Formula	Space group	Theory	Result
Ba2YAgO5	P4/mmm	r²SCAN	mass per unit volume 6.04 g/cm^3; E_hull (compound itself excluded from the hull) 8 meV atom⁻¹; cohesive energy Ec 5.26 eV/atom
CeRh3B	Pm-3m	GGA-PBEsol	mass per unit volume 10.47 g/cm^3; DOS(EF) 0.55 per eV per atom
ThAsTe	P4/nmm	r2SCAN+rVV10	mass per unit volume 8.81 g/cm^3; E_hull (compound itself excluded from the hull) 12 meV atom⁻¹; cohesive energy Ec 5.34 eV/atom; DOS(EF) 0.21 per eV per atom
AlSbO3	P-31m	r2SCAN+rVV10	mass per unit volume 3.70 g/cm^3; cohesive energy Ec 5.41 eV/atom
Rb2Te7	P4/m	r2SCAN+rVV10	mass per unit volume 4.62 g/cm^3; E_hull (compound itself excluded from the hull) 130 meV atom⁻¹; cohesive energy Ec 2.50 eV/atom; DOS(EF) 0.55 per eV per atom
Y4SiSb2Br	I4/mmm	r²SCAN	mass per unit volume 5.26 g/cm^3; E_hull (compound itself excluded from the hull) 45 meV atom⁻¹; DOS(EF) 0.29 per eV per atom
KCd2	Imma	r²SCAN	mass per unit volume 4.70 g/cm^3; E_hull (compound itself excluded from the hull) 18 meV atom⁻¹; cohesive energy Ec 1.09 eV/atom; DOS(EF) 0.60 per eV per atom
Sc2OsIn	P4/mmm	r²SCAN	mass per unit volume 8.48 g/cm^3; E_hull (compound itself excluded from the hull) -102 meV atom⁻¹; cohesive energy Ec 5.24 eV/atom; DOS(EF) 0.27 per eV per atom
TlTe2	I4/mmm	r²SCAN	mass per unit volume 6.81 g/cm^3; E_hull (compound itself excluded from the hull) 47 meV atom⁻¹; cohesive energy Ec 2.36 eV/atom; DOS(EF) 0.33 per eV per atom
Mo2PH	P63/mmc	r²SCAN	mass per unit volume 8.10 g/cm^3; E_hull (compound itself excluded from the hull) -31 meV atom⁻¹; cohesive energy Ec 4.63 eV/atom; DOS(EF) 0.29 per eV per atom
RbB3O5	P41	r²SCAN	mass per unit volume 2.55 g/cm^3; E_hull (compound itself excluded from the hull) 34 meV atom⁻¹; cohesive energy Ec 6.27 eV/atom
LiPdH	P4/mmm	vdW-DF-cx	mass per unit volume 6.40 g/cm^3; E_hull (compound itself excluded from the hull) 3 meV atom⁻¹; DOS(EF) 0.18 per eV per atom
PbTaS2	P63/mmc	r2SCAN+rVV10	mass per unit volume 8.71 g/cm^3; E_hull (compound itself excluded from the hull) -31 meV atom⁻¹; cohesive energy Ec 5.42 eV/atom; DOS(EF) 0.28 per eV per atom
LaCoH5	Immm	r2SCAN+rVV10	mass per unit volume 5.44 g/cm^3; E_hull (compound itself excluded from the hull) 27 meV atom⁻¹; cohesive energy Ec 3.48 eV/atom
ThPd2Ge2	P4/nmm	r²SCAN	mass per unit volume 10.34 g/cm^3; E_hull (compound itself excluded from the hull) 8 meV atom⁻¹; cohesive energy Ec 5.21 eV/atom; DOS(EF) 0.37 per eV per atom
Li4P	P-6m2	r²SCAN	mass per unit volume 1.17 g/cm^3; cohesive energy Ec 2.45 eV/atom; DOS(EF) 0.109 per eV per atom